aluminium nitride [P6₃mc], wurtzite, equibiaxial tensile strain in the (10-10) plane, out-of-plane stress relaxed by r²SCAN → interatomic distance of the most elongated Al-N neighbor pair at 10% applied biaxial strain 2.061 Å, interatomic distance of the most elongated Al-N neighbor pair at 12% applied biaxial strain 2.107 Å, interatomic distance of the most elongated Al-N neighbor pair at 14% applied biaxial strain 2.162 Å, interatomic distance of the most elongated Al-N neighbor pair at 16% applied biaxial strain 2.240 Å, interatomic distance of the most elongated Al-N neighbor pair at 18% applied biaxial strain 2.341 Å, interatomic distance of the most elongated Al-N neighbor pair at 20% applied biaxial strain 2.535 Å
single-layer GeSe with the SnS-type structure, subjected to -2% biaxial strain, after structural optimization of a polar input geometry by LDA (remark: not checked against measurements) → lattice period along the armchair axis 3.945 Å, zigzag-direction cell parameter 3.834 Å, separation of the two outermost atomic planes 2.67 Å, ferroelectric displacement of the metal atoms in the armchair direction 0.166 Å, in-plane polarization P_2D 240 pC/m, effective charge from the dipole moment per metal atom divided by its polar displacement 6.8 e
amorphous Si₃N₄ surface with 4.3 NH₂ nm⁻² and 4.3 NH nm⁻², dimethylbis(methylcyclopentadienyl)hafnium adsorbed on a full inhibitor layer of acetylacetone (enol) (bound by Hacac + NH2* → C5H7O2* + NH3; 3.4 per nm²), cell footprint 1.16 nm² by r²SCAN+rVV10 (remark: one patch of a glass that a learned potential made; the slab has a lower form) → smallest adsorbate–inhibitor H–H separation 2.15 Å, vertical position of the precursor's Hf atom relative to the topmost non-hydrogen atom of the unperturbed layer, positive above 2.9 Å, q_Bader of the adsorbed molecule 0.00 e
hydroxylated monoclinic HfO₂(-111) surface (2.3 terminal OH/nm², 2.3 bridging OH/nm²), Hf atom (in C6H15HfN2; bonded to 2 N and C, and to 2 O of the surface) of the adsorbed product of the step O-Hf(NEtMe)3* → O-Hf(NEtMe)(NMeCHMe)* + HNEtMe (earlier: Hf(NEtMe)4 binds at O-H and loses NEtMe as HNEtMe), surface concentration Γ = 0.76 nm⁻² by r²SCAN+rVV10 (remark: the product may have lower forms) → minimum Hf–N bond length 2.15 Å, longest Hf-N bond distance 2.16 Å, Hf–C bond length 2.22 Å, minimum adsorbate–substrate bond length d(Hf–O) 1.92 Å, maximum bond length r_max(Hf–O_surf) 2.06 Å, height h above the top non-H atom of the adsorbate-free slab 0.7 Å
amorphous In-Ga mixed oxide with a molar In-to-Ga ratio of 3:1, In atom (neighbours O at 2.06, 2.06, 2.20, 2.22, 2.37 and 2.58 Å; nearest metal Ga at 3.05 Å; 4.5 Å from the defect) at an O vacancy (charge +1; the missing O was bonded to 3 In and 1 Ga; nearest metals Ga at 1.7 Å, In at 1.9 Å, In at 2.4 Å, In at 3.2 Å and Ga at 3.4 Å) by LAK on r²SCAN geometries (remark: a learned potential made the glass; it may ionize in a larger cell; this form is never the stable one in HSE06) → integrated s spin density within the atom's PAW sphere 0.005 electrons, atomic p spin population (PAW sphere) 0.003 electrons, spin-up minus spin-down d occupation in the atom's PAW sphere 0.001 electrons
N_O defect in a-In-Ga-Zn-O with a cation ratio of In:Ga:Zn = 2:2:1, O site with Ga–O = 1.89 Å and In–O = 2.08, 2.09 Å before defect formation, EF = E_CBM, chemical potentials from ½N₂ and ½O₂ by HSE (remark: a learned potential made the glass; not checked against measurements, and a related check on crystals missed; a single hole may be bound too weakly; one site in one model) → E_f (q = 0) 4.54 eV
gas-phase ligand-exchange reaction Hf(CH₃O)₄ + AlH₃ → HfH(CH₃O)₃ + AlH₂(CH₃O) by transition-state theory with Eckart tunneling on PBE0-D3(BJ)//ωB97X-D3(BJ) (remark: not checked against measurements; in ωB97M-V at 300 °C it's limited by the products' separation, so only an upper bound; overstated, as the saddle lies below the reactants; the pair may be trapped as a complex) → decadic logarithm of the reaction rate constant in cm³ per molecule per second at 100 °C in the high-pressure limit -11.3, decadic logarithm of the reaction rate constant in cm³ per molecule per second at 200 °C in the high-pressure limit -10.4, decadic logarithm of the reaction rate constant in cm³ per molecule per second at 300 °C in the high-pressure limit -9.9, decadic logarithm of the reaction rate constant in cm³ per molecule per second at 400 °C in the high-pressure limit -9.6
gas-phase dissociative ionization e⁻ + SH(NEtMe) → SH + NEtMe⁺ (rearranged) + 2 e⁻ by B2GP-PLYP-D3(BJ)//ωB97X-D3(BJ) (remark: not checked against measurements) → thermodynamic threshold (T = 0 K) 7.60 eV